DFT results

crystal & space group & system & functional & remark & result \\
\hline
trigonal Nb3Co2NiSi3 & P3m1 & - & r²SCAN & - & near-Fermi-level density of states (DOS, window half-width ≈ 0.2 eV) 0.356 states/eV per atom \\
BaLi2Ga & R-3m & - & r²SCAN & - & near-Fermi-level density of states (DOS, window half-width ≈ 0.2 eV) 0.709 states/eV per atom; average Fermi velocity 3.888 10⁵ m/s \\
tetragonal ZrTiNi2Ge4 & P4mm & - & LDA & - & near-Fermi-level density of states (DOS, window half-width ≈ 0.2 eV) 0.693 states/eV per atom \\
cubic Cs3ReH6 & Fm-3m & - & PBEsol & - & near-Fermi-level density of states (DOS, window half-width ≈ 0.2 eV) 0.634 states/eV per atom; spin polarisation near the Fermi level -100 %; largest single-site spin moment (m_max) 0.710 μ_B \\
YZr2N3 & I4/mmm & - & LDA & - & near-Fermi-level density of states (DOS, window half-width ≈ 0.2 eV) 0.274 states/eV per atom \\
W4CuAgGa2 & Pm & -1.5% biaxial strain in the (001) plane & HSEsol & - & near-Fermi-level density of states (DOS, window half-width ≈ 0.2 eV) 0.351 states/eV per atom; strain energy per atom 8.144 meV/atom; average in-plane normal stress (+ tensile, − compressive) -5.861 GPa \\
monoclinic HfMnAu6 & C2/m & +3.6% strain along [010], no Poisson relaxation & HISS & - & near-Fermi-level density of states (DOS, window half-width ≈ 0.2 eV) 0.268 states/eV per atom; spin polarisation near the Fermi level 4.15 %; largest single-site spin moment (m_max) 4.707 μ_B; strain energy per atom 11.64 meV/atom; uniaxial normal stress (compression negative) 5.664 GPa \\
tetragonal UCo2Ge2 & I4/mmm & - & PBEsol+SOC & doubtful: the cells may be in different spin or electronic states, so their differences needn't come from the stated change & near-Fermi-level density of states (DOS, window half-width ≈ 0.2 eV) 2.453 states/eV per atom; largest single-site spin moment (m_max) 0.047 μ_B \\